Formula	Space group	System	Theory	Result
Cd₂SeSO₈	#6	indium dopant on a cadmium site (site 2 of 2), substituted fraction x = 1/4	PBE	lattice constant a 4.995 Å; lattice constant b 6.668 Å; lattice constant c 5.000 Å; mean distance from the doped site to its 6 nearest neighbours 2.288 Å; change in volume per atom 0.663 %
KZnP	P63/mmc	under -1% of biaxial strain in the (0001) plane	HSE06@PBE	theoretical widest gap near the Fermi level 1.641 eV; theoretical gap between filled and empty levels 1.641 eV
TaSiC₂	#160	-	MACE-MPA-0 (machine-learned potential)	volume 12.4 Å³/atom
Cu7Zn	P2/m	neutral Zn vacancy, 32-atom cell	PBEsol	density of states within about 0.4 eV of the Fermi level 0.313 states/eV per atom